Calculations on gallium replacing boron in calcite-type YbBO3 (1 out of 8) with hybrid DFT (HSE06) (remark: doubtful: it includes the strain energy of another functional's geometry) yield a substitution energy of 3.2 eV.

Calculations on manganese replacing vanadium in C15 TaV2 (space group Fd-3m, no. 227) (1 out of 16) with AM05 (remark: doubtful: it includes the strain energy of another functional's geometry) yield a substitution energy of -1.1 eV.

Calculations on cadmium replacing copper in Rb2Cu2TiS4 (space group P42/mcm, no. 132) (1 out of 8) with DFT (r2SCAN) yield a substitution energy of 1.2 eV.

Calculations on Ga substituting for Pb in TiPdPb (space group F-43m) (1 in 8) with DFT (LDA) (remark: doubtful: it includes the strain energy of another functional's geometry) yield a substitution energy of -0.2 eV.

With rVV10, we obtain for Nb substituting for Ta (site 1 of 3) in TaSe2 (space group P-6m2) (1 in 12) a substitution energy of -0.2 eV.

With OFR2, we obtain for V substituting for Nb (site 1 of 4) in Nb6WIr (space group Amm2) (1 in 24) (remark: doubtful: it includes the strain energy of another functional's geometry) a substitution energy of 0.2 eV.

Calculations on tin replacing vanadium in B2 VRu (1 out of 16) with SG4 yield a substitution energy of 0.1 eV.

With DFT-PBEsol, we obtain for copper replacing zinc in Zn2Sn2PSb3 (space group C2, no. 5) (1 out of 8) a substitution energy of 0.4 eV.